Calculations on the reaction Si-O + HF → Si-F + H-O of one molecule with one Si-O bond in SiO₂ in a low-density amorphous state (reaction product at one 1.61 Å bond chosen for a low-energy saddle point, where the attacked Si had 4 O neighbours and the leaving O had 2 Si, its other bond lying at 125° to this one) with r2SCAN+rVV10 (remark: the glass is a bond-switching model) yield a Bader charge of the attacked Si of 3.26 e, a Bader charge of the leaving O of -1.44 e, a Bader charge of the molecule's F of -0.84 e and a Bader charge of the transferred H of 0.64 e. With DFT-r2SCAN, we obtain for a Ga atom (bonded to 4 O; 2.38 Å from the defect) at interstitial H (charge -1; as H on metal; nearest metals Zn at 1.7 Å, In at 2.0 Å, Ga at 2.4 Å, Zn at 3.0 Å and Ga at 3.1 Å) in amorphous InGaZnO₄ quenched at 3 K/ps (remark: such values missed their lab check; a learned potential made the glass; usually not the lowest form at this charge) a quadrupole coupling C_Q of ⁷¹Ga of -20.0 MHz and a field-gradient asymmetry η of 0.74.